Computed values

With DFT (LDA), we obtain for HfRh$_{2}$Cu [P4/mmm, tetragonal] a density of states within about 0.2 eV of the Fermi energy of 0.827 states/eV per atom and an avg. Fermi velocity v$_{F}$ of 3.057 10⁵ m/s.
With DFT-PBEsol, we obtain for V2WSi2 [P4/mbm] (remark: doubtful: the average over energy may be far from the value at the Fermi level itself, and can even change the other way) a density of states within about 0.2 eV of the Fermi energy of 0.826 states/eV per atom.
Calculations on B20 RhSn with DFT (r2SCAN) yield a density of states within about 0.2 eV of the Fermi energy of 0.271 states/eV per atom.
With hybrid DFT (HSE06), we obtain for Sr2TiNbO6 [I4/m] (+3% uniaxial strain along [110]) a density of states within about 0.2 eV of the Fermi energy of 0.194 states/eV per atom.
Calculations on LaPd$_{4}$Zn$_{2}$ [I4/mmm, tetragonal] with DFT (LDA) yield a density of states within about 0.2 eV of the Fermi energy of 0.396 states/eV per atom.
With hybrid DFT (HSE06), we obtain for BaLa$_{3}$Pd [Pm$\bar{3}$m, cubic] a density of states within about 0.2 eV of the Fermi energy of 1.782 states/eV per atom.
With mBEEF, we obtain for SrMg$_{5}$ [P6/mmm, hexagonal] a density of states within about 0.2 eV of the Fermi energy of 0.494 states/eV per atom.
With DFT (r2SCAN), we obtain for PtCd2 [Cmcm] a density of states within about 0.2 eV of the Fermi energy of 0.321 states/eV per atom, a polarization-averaged intraband plasma energy of 7.199 eV and a mean ρ$_{0}$ × λ over crystal directions of 10.39 10⁻¹⁶ Ω m².
With LAK, we obtain for PdSi$_{2}$ [Fm$\bar{3}$m, cubic] a density of states within about 0.2 eV of the Fermi energy of 0.286 states/eV per atom and an avg. Fermi velocity v$_{F}$ of 8.186 10⁵ m/s.
Calculations on NbCoSi [P4/nmm, tetragonal] with TPSS yield a density of states within about 0.2 eV of the Fermi energy of 0.472 states/eV per atom.
With rSCAN, we obtain for MgIrGa [I4mm, tetragonal] (biaxially strained by +1% in the (001) plane) a density of states within about 0.2 eV of the Fermi energy of 0.402 states/eV per atom and an avg. Fermi velocity v$_{F}$ of 3.468 10⁵ m/s.
With vdW-DF, we obtain for GaAl3 [C2/m] a density of states within about 0.2 eV of the Fermi energy of 0.421 states/eV per atom, an avg. Fermi velocity v$_{F}$ of 12.19 10⁵ m/s, a polarization-averaged intraband plasma energy of 11.09 eV and a mean ρ$_{0}$ × λ over crystal directions of 5.946 10⁻¹⁶ Ω m².